Calculated properties

## trigonal WVS2Te2 (P3m1, #156), point defect I_Te (next to 3 V), 1 out of 8
LDA results
remark: doubtful: it includes the strain energy of another functional's geometry
substitutional energy: -0.52 eV

## CuCrSe2 (R3m), (11-20) surface, 7.4 Å film
vdW-DF2 results
vacuum work function: 5.11 eV

## monoclinic potassium tetrachloroferrate(III) (KFeCl4) (P21/c, #14), point defect Va_Cl (q = 0) (site 2 of 4), 24-atom supercell
PBEsol results
total magnetic moment per cell: 19 μ_B
largest local spin magnetic moment μ_spin: 3.710 μ_B

## monoclinic magnesium metasilicate (MgSiO3) (C2/m, #12)
PBE+D4 results
theoretical energy gap: 4.44 eV
experiment: MgSiO3 (enstatite, Pbca): band gap 8.8 eV (300 K, normal-incidence specular reflectance)

## platinum diselenide (PtSe2), point defect Hf_Pt in a sheet, 1 out of 12
PET-OMAD-S (machine-learned potential) results
substitutional energy: -2.31 eV

## cinnabar CdTe (P3121), Mn substituting for Cd, 8.33% Mn
PBEsol results
total magnetic moment per cell: 5 μ_B
largest local spin magnetic moment μ_spin: 4.164 μ_B

## YScN2 (P4/mmm), (110) surface, 11.8 Å film
PET-MAD-S 1.6 (machine-learned potential) results
surface energy: 1.10 J/m^2

## tetragonal SiGeC2 (P-4m2, #115), point defect Va_C (q = 0) (next to 4 Si), 32-atom supercell
GFN1-xTB (tight binding) results
theoretical widest band gap in the vicinity of the Fermi level: 0.720 eV
theoretical energy of the lowest unoccupied state relative to the highest occupied state: 0.000 eV

## rhombohedral GaScAl2O6 (R3, #146)
r²SCAN results
remark: doubtful: it includes the strain energy of another functional's geometry
energy relative to the composition-weighted average of GaAl3O6 and GaSc3O6 in their R3 forms: 35.78 meV per atom

## monoclinic TaNbAl6(010) slab (C2/m, #12), 7.7 Å thick film
r²SCAN results
density of states within about 0.2 eV of the Fermi energy: 0.532 states/eV per atom

## cuprite-type silver oxide(111) slab, 10.9 Å thick film
RPBE results
ionisation energy: 4.76 eV

## tetragonal BaHfO2S (P4mm, #99), point defect Va_Hf (q = 0), 30-site supercell, all Δμ = 0 relative to the elemental phases
PBEsol results
formation enthalpy: 14.19 eV